Calculated properties

crystal, method, D_calc [g/cm^3], ΔE vs. competing phases [meV/atom], cohesive energy (E_coh) [eV atom⁻¹], Fermi-level density of states [per eV per atom]
1T-GeTe2, r2SCAN+rVV10, 6.40, 128, 2.94, 0.61